Calculated properties

[r2SCAN meta-GGA] Ta4N3 in I4/mmm, Ni(Ta), ordered-vacancy NaCl-type structure, most stable of the symmetry-inequivalent sites: Bader charge of Ni = -0.09 e, magnetic moment of Ni = 0 μB, relaxation volume = -1.2 Å³, shortest Ni-N distance = 2.36 Å, shortest Ni-Ta distance = 2.57 Å
[r2SCAN meta-GGA] Ni_i in a-SiOCN:H (11% H), q = +1, average of the lowest-energy sites of the cells (remark: the glass is a bond-switching model): Bader charge of Ni = 0.69 e, net spin moment = 1 μB
[r2SCAN meta-GGA] AuAl2 in Fm-3m, Ni migration by the vacancy mechanism, on Al's site, paired with a vacancy of Al: Bader charge of Ni (at the transition state) = -0.44 e, magnetic moment of Ni (at the transition state) = 0 μB, relaxation volume (at the transition state) = -6.6 Å³, shortest Ni-Al distance (at the transition state) = 2.58 Å, shortest Ni-Au distance (at the transition state) = 2.86 Å